PBEsol gives monoclinic Ta₂Mn [P2₁/m] a lowest zone-center optical phonon frequency (negative if imaginary) of 75.74 cm-1.
rVV10 predicts that CdI2-type SiS₂ [P-3m1] (+1.5% isotropic strain within the (0001) plane) has a lowest zone-center optical phonon frequency (negative if imaginary) of 219.8 cm-1.
PET-MAD-S 1.6 (machine-learned potential) predicts that orthorhombic Nb₃V₂Cr [Cmmm] has a lowest zone-center optical phonon frequency (negative if imaginary) of 122.8 cm-1.
PET-OMat-S (machine-learned potential) gives trigonal Cs₂LiAlCl₆ [P-3m1] a lowest zone-center optical phonon frequency (negative if imaginary) of 33.96 cm-1.
PBEsol predicts that cubic Cs₂LiTlCl₆ [Fm-3m] (+1% isotropic strain within the (001) plane) has a lowest zone-center optical phonon frequency (negative if imaginary) of 34.47 cm-1, an average electronic part of the relative permittivity of 3.518 and a zero-frequency electronic refractive index (directional average) of 1.875.
rVV10 gives monoclinic AsSeCl [P2₁/m] a lowest zone-center optical phonon frequency (negative if imaginary) of 64.40 cm-1.
r2SCAN predicts that tetragonal ordered RbSrAs₀.₅Sb₀.₅ [P4mm] has a lowest zone-center optical phonon frequency (negative if imaginary) of 26.57 cm-1.
r2SCAN gives rhombohedral CaMgSe₂ [R-3m] a lowest zone-center optical phonon frequency (negative if imaginary) of 116.5 cm-1, a mean κ_lat (T = 300 K) of 5.758 W/m·K, a phonon thermal conductivity κph in the plane normal to c at room temperature of 5.378 W/m·K, a κph ∥ c at room temperature of 6.519 W/m·K and a lattice thermal conductivity (κxx + κyy + κzz)/3 at room temperature with one isotope per element of 6.030 W/m·K.